First-principles data

[PBEsol] tetragonal NiCoFe [P4/mmm], (110) facet, 3.5 Å film: density of states N(E) averaged over approximately E_F ± 0.2 eV = 1.225 states/eV per atom, spin polarization ratio near the Fermi energy = -69.19 %, maximum spin magnetic moment on a single atom = 2.841 μB
[r²SCAN] TaNi [P4/mmm]: unit-cell parameter a = 2.737 Å, lattice constant c = 3.744 Å
[r²SCAN] Ca3Zn2As4 [C2/m], In substituting for Zn, 1 in 8: density of states N(E) averaged over approximately E_F ± 0.4 eV = 0.096 states/eV per atom
[HSE06] monoclinic Ni2Zr3Si4 [C2/m] (remark: doubtful: it includes the strain energy of another functional's geometry): ΔH_f = -0.9 eV per atom